First-principles data

At the MACE-MPA-0 (machine-learned potential) level, the (110) surface of Ta5Ru3 (P4/mmm) (4.5 Å film) shows a surface energy γ of 2.24 J/m².